Crystal	Symmetry	Case	experiment	Method	Remark	Result
orthorhombic Cu3AsS4	-	Cu-site Pb (Pb_Cu) (site 1 of 2), substitution level 1/12	-	DFT-r2SCAN	-	unit-cell parameter a 7.716 Å; cell length b 6.391 Å; c 6.171 Å; average bond length at the dopant site (4 nearest neighbors) 2.808 Å; ΔV/V (per-atom volumes) 5.109 %
Ti3Co2Cu3	P-62m	Au substituting for Cu, 1 in 9	-	r2SCAN+SOC	doubtful: it includes the strain energy of another functional's geometry	substitution energy E_sub -0.83 eV
W3Ag	Immm	(010)-oriented surface, t_film = 4.4 Å	-	DFT-r2SCAN	doubtful	density of states N(E) averaged over approximately EF ± 0.2 eV 0.821 states/eV per atom
Mg3Pt12Ag	P4/mmm	neutral Pt vacancy (V_Pt) (site 2 of 5), simulation box of 32 atoms	-	DFT-r2SCAN	-	density of states N(E) averaged over approximately EF ± 0.4 eV 0.729 states/eV per atom
Y4Os2Ni2SiGe7	Cm	-	-	PET-OMat-S (machine-learned potential)	-	bulk modulus K 98 GPa
Ag3Sc2AlO6	C2/m	-	-	WC	-	electron effective mass 0.54 m0
InPd4Sb3	Imm2	-	-	PBEsol+DMFT	-	largest long-lived d-shell local moment in the paramagnetic state 0.019 μB; max. d-shell μ_inst 0.724 μB; quasiparticle mass renormalization 1.014
orthorhombic AgInSe2	-	(010)-oriented surface, t_film = 4.3 Å	bulk AgInSe2 (I-42d): band gap = 1.18 eV	TASK	-	calculated bandgap 2.44 eV
Ti4PdS8	I-4m2	neutral S vacancy (3-fold site), 26-atom cell, from the pure elements	-	vdW-DF3-opt1	-	formation enthalpy 2.52 eV
Pt5Se9Te	P1	neutral Pt-on-Se antisite (Pt_Se) (site 7 of 9), 30-atom simulation cell, with respect to the elemental phases	-	rVV10	-	formation enthalpy 1.02 eV
Ca5Pb3	P63/mcm	-	-	DFT-PBEsol	-	density of states N(E) averaged over approximately EF ± 0.4 eV 0.673 states/eV per atom
Ca5ZnO6	C2/m	(010)-oriented surface, t_film = 5.0 Å	-	HISS	-	electron affinity χ 1.30 eV
Mg2MnIr5B2	P4/mbm	Ir-site Cu (Cu_Ir) (4-fold site), substitution level 1/20	-	DFT-PBEsol	not the ground state; doubtful	net magnetic moment of the simulation cell (spin only) 12.49 μB
ThAsS	P4/nmm	(101)-oriented surface, t_film = 3.6 Å	-	DFT-PBEsol	-	γ_surf 1.03 J/m^2
Mg2Pt3Ga2	R-3m	Ga-site In (In_Ga), substitution level 1/14	-	HISS	-	density of states N(E) averaged over approximately EF ± 0.4 eV 0.187 states/eV per atom
Ti3Cu2Ga	P4/mmm	(110)-oriented surface, t_film = 3.9 Å	-	DFT (LDA)	doubtful: it includes the strain energy of another functional's geometry	γ_surf 1.97 J/m^2